| Crystal | System | Method | Remark | ΔE_ads relative to the clean surface (positive = weaker adsorption) [eV] |
|---|---|---|---|---|
| MoCp2Cl2 adsorbed on Mo(110) precovered with 11.4 Si per nm² | in-plane cell area 1.75 nm² | optB88-vdW//rev-vdW-DF2 | the same calculation in rev-vdW-DF2 missed its lab check on clean surfaces; the surface itself rearranges; an adsorbed state may be short-lived; it may split as it lands; the clean surface was searched harder than the layer; it binds differently on the clean surface | 1.84 |
| Ru(Me-amd)2(CO)2 adsorbed on Ru(10-15) precovered with 17.7 Si per nm² | 1.69 nm² cell, Me-amd: N,N'-dimethylacetamidinate | optB88-vdW//rev-vdW-DF2 | the same calculation in rev-vdW-DF2 missed its lab check on clean surfaces; an adsorbed state may be short-lived; the layer is metastable; the clean surface was searched harder than the layer; it binds differently on the clean surface | 2.96 |
| Rh(CH2CHCH2)(CO)2 adsorbed on H-precovered Rh(211) with 11.2 H atoms per nm² | in-plane cell area 1.07 nm² | rev-vdW-DF2 | this method missed its lab check on clean surfaces; it binds differently on the clean surface | 0.96 |